| Compound | Space group | Method | Result |
|---|---|---|---|
| CoH10P4O16 | P-1, no. 2 | r2SCAN+U+rVV10 | per-atom electron population of the occupied O(2p) states 5.0; centroid of the occupied O 2p PDOS (E_VBM = 0) -4.10 eV |
| Ga2InRh5Y2 | P4/mbm, no. 127 | DFT (r2SCAN) | per-atom electron population of the occupied Y(4d) states 1.9; DOS-weighted average of E − EF over occupied Y 4d states -2.65 eV; per-atom electron population of the occupied Rh(4d) states 8.4; DOS-weighted average of E − EF over occupied Rh 4d states -2.25 eV; per-atom electron population of the occupied In(5s) states 1.1; DOS-weighted average of E − EF over occupied In 5s states -6.06 eV |
| InAu12Pd3 | P4/mmm, no. 123 | DFT (r2SCAN) | per-atom electron population of the occupied In(5p) states 2.4; DOS-weighted average of E − EF over occupied In 5p states -4.37 eV |
| AgSrSCl | R-3m, no. 166 | r2SCAN+rVV10 | per-atom electron population of the occupied Ag(4d) states 9.9; centroid of the occupied Ag 4d PDOS (E_VBM = 0) -2.98 eV; per-atom electron population of the occupied S(3p) states 5.2; centroid of the occupied S 3p PDOS (E_VBM = 0) -2.22 eV; per-atom electron population of the occupied Cl(3p) states 5.8; centroid of the occupied Cl 3p PDOS (E_VBM = 0) -3.02 eV |